Simulation summary

According to DFT-HSE06, ZrSiSe4 in I41/a has a unit-cell parameter a of 6.157 angstrom, a lattice constant c of 13.86 angstrom, a density of 5.501 g cm⁻³, an average distance from each atom to its closest neighbor of 2.378 angstrom and a mean bond length at the Zr site for 8-fold coordination of 2.810 angstrom.

According to DFT-PBEsol, Au substituting for Pt (12-fold site) in CoPt2 in P-62m (1 in 18) has a D(E) averaged from about 0.4 eV below to about 0.4 eV above E_F of 1.161 states/eV per atom, a net spin magnetisation per cell of 24.39 μ_B and a max. atomic spin moment m_s of 2.049 μ_B.

At the DFT-r2SCAN level, a neutral Br vacancy in vacancy-ordered double perovskite Cs2TeBr6 in Fm-3m (36-atom cell) shows a net spin magnetisation per cell of 1 μ_B and a max. atomic spin moment m_s of 0.378 μ_B.

According to DFT-r2SCAN, a neutral Ti-on-Mo antisite (next to 1 Se and 5 Te) in TiMo3Se3Te5 in P1 (24-atom cell, from the pure elements) (remark: doubtful: it includes the strain energy of another functional's geometry) has an energy of formation of -0.54 eV.